bismuth oxyselenide (Bi₂O₂Se) [I4/mmm, #139], biaxial ε_∥ = +3.6%, (110) plane; PBEsol (remark: without LO-TO splitting); highest zone-center phonon: 450 cm-1
SbInSe₂Te [R3m, #160]; PET-OMAD-S+D3(BJ) (machine-learned potential) (remark: without LO-TO splitting); highest zone-center phonon: 192 cm-1
WMoS4, sheet, +3% uniaxial strain in its plane, at right angles to a shortest lattice vector, other dimensions held; PBEsol (remark: without LO-TO splitting); highest zone-center phonon: 453 cm-1
BiRuO3 [R3c]; PBE (remark: without LO-TO splitting); highest zone-center phonon: 520 cm-1
Ga2PAs [R3m], on the lattice of In2PAs; PBEsol (remark: without LO-TO splitting); highest zone-center phonon: 264 cm-1
MoRu [P6̄m2, #187]; MACE-MPA-0 (machine-learned potential) (remark: without LO-TO splitting); highest zone-center phonon: 119 cm-1
WMoSi [P3m1, #156]; PET-OMat-S (machine-learned potential) (remark: without LO-TO splitting); highest zone-center phonon: 370 cm-1
MoVSn₂S₈ [C2/m, #12]; MACE-MPA-0 (machine-learned potential) (remark: without LO-TO splitting); highest zone-center phonon: 307 cm-1